Computed values

At the HSE06 on r2SCAN geometries level, an In atom (bonded to 5 O; 2.48 Å from the defect) at an O vacancy holding one H (charge -1; as H on metal; the missing O was bonded to 4 In; nearest metals In at 2.0 Å, In at 2.0 Å, In at 2.5 Å, In at 2.5 Å and Zn at 3.4 Å) in amorphous phase of In-Ga-Zn-O with 10:1:1 cation stoichiometry (remark: such values missed their lab check, which had only other elements; a learned potential made the glass; it may ionize in a larger cell; metals trap two of the electrons, and in HSE06 such forms are almost never as stable as charge +1) shows a quadrupole coupling C_Q of ¹¹⁵In of -376 MHz.
At the HSE06 on r2SCAN geometries level, an In atom (bonded to 5 O at 2.02 to 2.31 Å) in amorphous phase of In-Ga-Zn-O with 3:1:1 cation stoichiometry (defect-free quenched configuration #7) (remark: such values missed their lab check, which had only other elements; a learned potential made the glass) shows a quadrupole coupling C_Q of ¹¹⁵In of 263 MHz.
According to LAK on r2SCAN geometries, an In atom (bonded to 5 O; to 6 O without the defect; 3.57 Å from the defect) at an O vacancy (charge +2; the missing O was bonded to 3 Ga; nearest metals Ga at 1.9 Å, Ga at 2.1 Å, Ga at 2.4 Å, Ga at 3.3 Å and Ga at 3.3 Å) in amorphous phase of In-Ga-Zn-O with 1:3:2 cation stoichiometry (remark: such values missed their lab check, which had only other elements; a learned potential made the glass; includes a lasting rearrangement of the glass) has a quadrupole coupling C_Q of ¹¹⁵In of -280 MHz.
According to LAK on r2SCAN geometries, an In atom (bonded to 6 O; 3.99 Å from the defect) at an O vacancy (charge 0; the missing O was bonded to 3 In and 1 Ga; nearest metals In at 2.0 Å, In at 2.1 Å, In at 2.1 Å, Ga at 2.3 Å and Ga at 4.0 Å) in a-In-Ga-O (cation ratio In:Ga = 2:1) (remark: such values missed their lab check, which had only other elements; a learned potential made the glass; it may ionize in a larger cell) has a quadrupole coupling C_Q of ¹¹⁵In of 200 MHz.
According to r²SCAN, an In atom (with a share of the trapped electrons; neighbours O at 2.13, 2.15, 2.23 and 2.28 Å; nearest metal Zn at 2.61 Å; 4.44 Å from the defect) at interstitial H (charge -1; as a hydroxyl; nearest metals Zn at 2.3 Å, In at 2.5 Å, Zn at 2.5 Å, Zn at 2.7 Å and In at 3.0 Å) in a-In-Zn-O (cation ratio In:Zn = 1:1) (remark: such values missed their lab check, which had only other elements; a learned potential made the glass; it may ionize in a larger cell; metals trap two of the electrons, and in HSE06 such forms are almost never as stable as charge +1; includes a lasting rearrangement of the glass) has a quadrupole coupling C_Q of ¹¹⁵In of 260 MHz and a field-gradient asymmetry η of 0.63.
At the HSE06 on r2SCAN geometries level, an In atom (bonded to 5 O at 2.06 to 2.20 Å) in amorphous phase of In-Ga-Zn-O with 1:4:1 cation stoichiometry (defect-free quenched configuration #3) (remark: such values missed their lab check, which had only other elements; a learned potential made the glass) shows a quadrupole coupling C_Q of ¹¹⁵In of 309 MHz.
At the LAK on r2SCAN geometries level, an In atom (neighbours O at 2.06, 2.07, 2.14, 2.19 and 2.23 Å; nearest metal Zn at 3.04 Å; 2.48 Å from the defect) at an O vacancy (charge +2; the missing O was bonded to 3 In; nearest metals In at 2.0 Å, In at 2.5 Å, In at 3.4 Å, In at 3.5 Å and In at 3.7 Å) in a-In-Zn-O (cation ratio In:Zn = 2:1) (remark: such values missed their lab check, which had only other elements; a learned potential made the glass) shows a quadrupole coupling C_Q of ¹¹⁵In of 215 MHz and a field-gradient asymmetry η of 0.83.
At the LAK on r2SCAN geometries level, an In atom (neighbours O at 2.07, 2.14, 2.14, 2.17 and 2.26 Å; nearest metal In at 3.25 Å; 2.89 Å from the defect) at interstitial H (charge +1; as a hydroxyl; nearest metals Ga at 2.7 Å, In at 2.7 Å, In at 2.8 Å, In at 2.9 Å and In at 3.0 Å) in amorphous phase of In-Ga-Zn-O with 4:1:1 cation stoichiometry (remark: such values missed their lab check, which had only other elements; a learned potential made the glass; includes a lasting rearrangement of the glass) shows a quadrupole coupling C_Q of ¹¹⁵In of -253 MHz and a field-gradient asymmetry η of 0.82.
At the r²SCAN level, an In atom (bonded to 6 O at 2.09 to 2.35 Å) in amorphous In-Ga-Zn oxide (In:Ga:Zn = 2:1:3) (defect-free, quenched sample 7) (remark: such values missed their lab check, which had only other elements; a learned potential made the glass) shows a quadrupole coupling C_Q of ¹¹⁵In of 170 MHz and a field-gradient asymmetry η of 0.37.
According to HSE06 on r2SCAN geometries, an In atom (with a share of the trapped electrons; neighbours O at 2.09, 2.24 and 2.26 Å; nearest metal Zn at 2.54 Å; 1.81 Å from the defect) at an O vacancy (charge 0; the missing O was bonded to 2 In, 1 Ga and 1 Zn; nearest metals Zn at 1.4 Å, In at 1.8 Å, In at 2.3 Å, Ga at 2.7 Å and Ga at 3.8 Å) in amorphous phase of In-Ga-Zn-O with 2:3:1 cation stoichiometry (remark: such values missed their lab check, which had only other elements; a learned potential made the glass) has a quadrupole coupling C_Q of ¹¹⁵In of -444 MHz and a field-gradient asymmetry η of 0.51.
According to r²SCAN, an In atom (bonded to 6 O at 2.13 to 2.26 Å) in a-In-Zn-O (cation ratio In:Zn = 1:2) (defect-free quenched configuration #3) (remark: such values missed their lab check, which had only other elements; a learned potential made the glass) has a quadrupole coupling C_Q of ¹¹⁵In of -116 MHz and a field-gradient asymmetry η of 0.23.
At the HSE06 on r2SCAN geometries level, an In atom (bonded to 6 O at 2.09 to 2.44 Å) in amorphous phase of In-Ga-Zn-O with 3:2:1 cation stoichiometry (defect-free quenched configuration #4) (remark: such values missed their lab check, which had only other elements; a learned potential made the glass) shows a quadrupole coupling C_Q of ¹¹⁵In of -192 MHz.
According to HSE06 on r2SCAN geometries, an In atom (bonded to 5 O; to 6 O without the defect; 2.26 Å from the defect) at an O vacancy (charge +2; the missing O was bonded to 3 In and 1 Zn; nearest metals Zn at 1.3 Å, In at 2.3 Å, In at 2.4 Å, In at 2.9 Å and Zn at 3.2 Å) in a-In-Zn-O (cation ratio In:Zn = 5:1) (remark: such values missed their lab check, which had only other elements; a learned potential made the glass; includes a lasting rearrangement of the glass) has a quadrupole coupling C_Q of ¹¹⁵In of 203 MHz.
According to r²SCAN, an In atom (bonded to 6 O; 2.74 Å from the defect) at interstitial H (charge +1; as a hydroxyl; nearest metals Ga at 2.2 Å, In at 2.6 Å, In at 2.6 Å, In at 2.7 Å and In at 2.7 Å) in a-In-Ga-O (cation ratio In:Ga = 3:1) (remark: such values missed their lab check, which had only other elements; a learned potential made the glass) has a quadrupole coupling C_Q of ¹¹⁵In of 274 MHz and a field-gradient asymmetry η of 0.78.
At the HSE06 on r2SCAN geometries level, an In atom (bonded to 4 O at 2.04 to 2.15 Å) in amorphous In-Ga-Zn oxide (In:Ga:Zn = 2:1:2) (defect-free, quenched sample 7) (remark: such values missed their lab check, which had only other elements; a learned potential made the glass) shows a quadrupole coupling C_Q of ¹¹⁵In of 275 MHz.
According to HSE06 on r2SCAN geometries, an In atom (bonded to 4 O; 2.02 Å from the defect) at an O vacancy (charge 0; the missing O was bonded to 3 In; nearest metals In at 1.9 Å, In at 2.0 Å, In at 2.3 Å, In at 2.5 Å and In at 3.4 Å) in amorphous form of In₂O₃ (remark: such values missed their lab check, which had only other elements; a learned potential made the glass; it may ionize in a larger cell; includes a lasting rearrangement of the glass) has a quadrupole coupling C_Q of ¹¹⁵In of -187 MHz.
At the r²SCAN level, an In atom (with a share of the trapped electrons; neighbours O at 2.08, 2.17, 2.23 and 2.39 Å; nearest metal In at 2.96 Å; 3.98 Å from the defect) at an O vacancy holding one H (charge -1; as H on metal; the missing O was bonded to 4 Zn; nearest metals Zn at 1.8 Å, Zn at 1.9 Å, Zn at 2.1 Å, Zn at 2.1 Å and Ga at 3.5 Å) in amorphous phase of In-Ga-Zn-O with 5:1:6 cation stoichiometry (remark: such values missed their lab check, which had only other elements; a learned potential made the glass; it may ionize in a larger cell; metals trap two of the electrons, and in HSE06 such forms are almost never as stable as charge +1) shows a quadrupole coupling C_Q of ¹¹⁵In of -268 MHz and a field-gradient asymmetry η of 0.32.
According to r²SCAN, an In atom (bonded to 6 O; 2.91 Å from the defect) at interstitial H (charge +1; as a hydroxyl; nearest metals Ga at 2.4 Å, Ga at 2.4 Å, In at 2.8 Å, In at 2.9 Å and Ga at 3.0 Å) in a-In-Ga-O (cation ratio In:Ga = 1:1) (remark: such values missed their lab check, which had only other elements; a learned potential made the glass; includes a lasting rearrangement of the glass) has a quadrupole coupling C_Q of ¹¹⁵In of 38 MHz and a field-gradient asymmetry η of 0.35.
According to HSE06 on r2SCAN geometries, an In atom (bonded to 6 O; 3.06 Å from the defect) at interstitial H (charge -1; as a hydroxyl; nearest metals Ga at 2.5 Å, In at 2.7 Å, Ga at 2.8 Å, Ga at 3.0 Å and In at 3.1 Å) in a-In-Ga-O (cation ratio In:Ga = 1:2) (remark: such values missed their lab check, which had only other elements; a learned potential made the glass; metals trap two of the electrons, and in HSE06 such forms are almost never as stable as charge +1; the sign means little, as η is near 1) has a quadrupole coupling C_Q of ¹¹⁵In of 114 MHz.